Calculated properties

GGA-PBE gives Sr2HfGeO6 (Fm-3m) an average electron effective mass of 0.37 m_e.

GFN1-xTB (tight binding) gives WMoS3Se (P3m1, No. 156) ((0001) biaxial strain, ε = +0.8%) a cell volume per atom of 18.0 Å³ per atom.